## 3C-carborundum [F4̄3m], Br substitutional on C, defects of charge +1 at 1×10²⁰ cm⁻³, 300 K, single-mode relaxation time approximation, no scattering by free electrons or holes
r2SCAN + T-matrix and Boltzmann transport results
remark: this method missed its lab check on dopants that give free carriers; the defect's scattering is probably a little low; may not be converged in the phonon mesh
phonon frequency (below which 50% of the heat is carried): 1.9 THz
phonon mean free path (below which 50% of the heat is carried): 2500 nm

## tetragonal P42/nmc ZrO₂ co-doped with Gd on 12.5% of cation sites and F on 6.25% of anion sites, zero external stress, random alloy modelled by one Zr₂₈Gd₄O₆₀F₄ SQS
r2SCAN results
remark: the same calculation in r2SCAN+rVV10 missed its lab check
energy relative to the polar Pca21 phase: 13.2 meV per formula unit